DFT results

r2SCAN predicts that rhombohedral Ni3InPbS2 in R-3m has a shear modulus of 34 GPa and a modulus of elasticity in tension of 89 GPa.